Calculated properties

Er3 Fe5 O12 (Ia-3d) by DFT-r2SCAN => magnon band width 125 meV
orthorhombic RuTe2, substitutional Br on the Te site by DFT-HSE06 => (+/0) charge transition level above the VBM 0.29 eV, donor ionization energy (+/0) 0.78 eV, acceptor ionization energy (0/-) 0.72 eV, (0/-) charge transition level below the CBM 0.36 eV
Fe1 Ir1 Pd1 Rh1 (P4mm) by DFT-r2SCAN => abs(CQ) for Ir 45.5 MHz, highest nuclear quadrupole resonance frequency of iridium 22.7 MHz
Cs2AgBiCl6 double perovskite (Fm-3m), on the r2SCAN+rVV10 structure by evGW0 => calculated Eg^dir 4.95 eV